First-principles data

* amorphous SiO2, one CO molecule, at one cell's bottleneck, in a ring of 8 Si and 8 O atoms, centred 2.08 Å from the nearest atom of the undisturbed glass, closest contact O to O 2.57 Å: r2SCAN on r2SCAN+rVV10 geometries (remark: not checked against measurements; a learned potential made the glass) permeation activation energy EP (maximum along the most favorable pathway through the glass, measured from the free gas) 1.08 eV, activation energy for diffusion, from the most stable site to the top of the easiest path through the glass 1.22 eV
* a-Si4O5N2, one HCl molecule: r2SCAN on r2SCAN+rVV10 geometries (remark: not checked against measurements; a learned potential made the glass; for the intact gas, which may also react with the glass; in some cells a lower path may be missing, or the top is approximate, as no saddle converged) 5-cell median of the bottleneck energy on the easiest permeation path through the glass, relative to the permeant in vacuum 3.07 eV, activation energy for diffusion, from the most stable site to the top of the easiest path through the glass (median of 5 cells) 2.96 eV
* Si27C18O45H54 supercell representing low-k OSG (SiCOH) with 2 terminal methyls per 3 Si, one NH3 molecule, at the limiting aperture of a single model cell, centered 1.74 Å from the closest atom of the undeformed glass, with a nearest contact of 2.08 Å from diffusant H to network H: r2SCAN+rVV10 (remark: not checked against measurements; the glass is a bond-switching model; a lower path may be missing; the top is approximate, as no saddle converged) permeation activation energy EP (maximum along the most favorable pathway through the glass, measured from the free gas) 0.10 eV, activation energy for diffusion, from the most stable site to the top of the easiest path through the glass 0.62 eV, zero-point energy (ZPE) correction to the energy barrier for permeation 0.07 eV
* carbon-doped oxide (SiCOH) with one CH3 per Si (amorphous Si22C22O33H66 model), one Ne atom, bottleneck geometry for a single cell: centre to nearest atom of the empty glass 1.28 Å, shortest guest–glass separation Ne···H 2.22 Å: PBE0-D3(BJ) on r2SCAN+rVV10 geometries (remark: not checked against measurements; the glass is a bond-switching model) permeation activation energy EP (maximum along the most favorable pathway through the glass, measured from the free gas) 0.34 eV, activation energy for diffusion, from the most stable site to the top of the easiest path through the glass 0.39 eV